Simulation summary

* Ta2W2O11 (R-3m, rhombohedral): the Bethe-Salpeter equation for an X-ray absorption spectrum (on r2SCAN's bands) (remark: at one of O's 3 sites) O K-edge XANES first-peak cross section (BSE) 1.67 Mb
* LuBiO3 (R3c, rhombohedral): the Bethe-Salpeter equation for an X-ray absorption spectrum (on r2SCAN's bands) O K-edge XANES first-peak cross section (BSE) 2.43 Mb
* ilmenite-type zinc metatitanate (R-3, rhombohedral): the Bethe-Salpeter equation for an X-ray absorption spectrum (on r2SCAN's bands) O K-edge XANES first-peak cross section (BSE) 1.47 Mb
* Pr3SbO3 (C2/m, monoclinic): the Bethe-Salpeter equation for an X-ray absorption spectrum (on r2SCAN's bands) (remark: at one of O's 3 sites) O K-edge XANES first-peak cross section (BSE) 2.07 Mb